Simulation summary

Nb4MnRu (Pmma) was studied in MACE-MPA-0 (machine-learned potential), where its B_0 equals 216 GPa.

PSb2Sr3 (P-62m, No. 189) was studied in MACE-MPA-0 (machine-learned potential), where its B_0 equals 34 GPa.

I-Cu2S4W was studied in rev-vdW-DF2, where its B_0 equals 30 GPa.

Within PET-OMat-S (machine-learned potential), GaNbPt6 (P4/mmm, No. 123) is found to have a B_0 of 218 GPa.

Within PET-OMAD-S (machine-learned potential), AsS2SnY4 (P2/m, No. 10) (on the lattice of Y4SnSbS2) is found to have a B_0 of 64 GPa.

Within MACE-MPA-0 (machine-learned potential), O5Pb2Sc2 (C2/m, No. 12) is found to have a B_0 of 69 GPa.

CsIO6Pt (P312, No. 149) was studied in DFT-PBEsol, where its B_0 equals 56 GPa.

InSr6Zn (Cmmm, No. 65) was studied in SevenNet-l3i5 (machine-learned potential), where its B_0 equals 19 GPa.